Calculated properties

formula	case	method	remark	log10(k_−1/s⁻¹) for the reverse step at 250 °C
product state of O-H* + Ru(EtCp)(dmpd) → O-Ru(EtCp)* + Hdmpd on a-Ta2O5 at 4.7 OH nm⁻²	reaction Ru(EtCp)* + H2 → RuH(EtCp)* + H* (with that H on an atom that held the fragment), 1.27 nm² surface unit cell, gas-phase pressure of 10 Pa	transition-state theory on optB88-vdW//r2SCAN+rVV10	not checked against measurements; one patch of a glass that a learned potential made; the precursor's own reaction is doubtful; the slab has a lower form	8.0